Task: estimate the PBEsol (partly with r2SCAN force constants) + T-matrix and Boltzmann transport result for Re on Mg's site in MgO [Fm-3m] (charge +2, 3 unpaired electrons, no free-carrier scattering, 1e20 defects/cm³) (remark: the same calculation in r2SCAN missed its lab check on dopants that give free carriers; leaves out scattering by the defect's spin or reorientation).
Answer: mean phonon-defect scattering rate from the mass change alone (2 THz) 12 ns⁻¹, mean phonon-defect scattering rate from the mass change alone (3 THz) 500 ns⁻¹, mean phonon-defect scattering rate from the mass change alone (4 THz) 170 ns⁻¹, mean phonon-defect scattering rate from the mass change alone (6 THz) 45 ns⁻¹, mean phonon-defect scattering rate from the mass change alone (8 THz) 25 ns⁻¹ and mean phonon-defect scattering rate from the mass change alone (12 THz) 20 ns⁻¹

Task: estimate the HSE06 (partly with r2SCAN force constants) + T-matrix and Boltzmann transport result for B(O) in wurtzite zinc oxide [#186] (q = +3, B relaxed into a vacancy–B_i-like complex, phonon–electron scattering omitted, n_def = 1 × 10^20 cm^-3) (remark: the same calculation in r2SCAN missed its lab check on dopants that give free carriers; from a small supercell, whose images affect the defect strongly; the longest shear waves are probably too slow; the force constants are rough).
Answer: mean phonon-defect scattering rate from the mass change alone (0.5 THz) 6.6e-05 ns⁻¹ and mean phonon-defect scattering rate from the mass change alone (1 THz) 0.00093 ns⁻¹

Task: estimate the r2SCAN + T-matrix and Boltzmann transport result for Ir(In) in bixbyite indium(III) oxide (S6-symmetric In site, q = +1, 1 unpaired electron(s), no free-carrier scattering, 1×10²⁰ cm⁻³) (remark: this method missed its lab check on dopants that give free carriers; leaves out scattering by the defect's spin or reorientation).
Answer: mean phonon-defect scattering rate from the mass change alone (0.5 THz) 0.0073 ns⁻¹, mean phonon-defect scattering rate from the mass change alone (1 THz) 0.13 ns⁻¹, mean phonon-defect scattering rate from the mass change alone (1.5 THz) 0.87 ns⁻¹, mean phonon-defect scattering rate from the mass change alone (2 THz) 4.8 ns⁻¹, mean phonon-defect scattering rate from the mass change alone (3 THz) 33 ns⁻¹ and mean phonon-defect scattering rate from the mass change alone (4 THz) 26 ns⁻¹